DFT results

Pa3HfCu2Au6 [P6/mmm]; r2SCAN meta-GGA; volume per atom 19.5 Å^3/atom
Hg2 Ni1 S1 [R3m]; r2SCAN meta-GGA; volume per atom 20.9 Å^3/atom
Ba1 O4 Sr1 Ti1 [P4/nmm]; r2SCAN meta-GGA; volume per atom 14.5 Å^3/atom
PbBi14TcAs8S12 [Cm]; r²SCAN+rVV10; volume per atom 26.1 Å^3/atom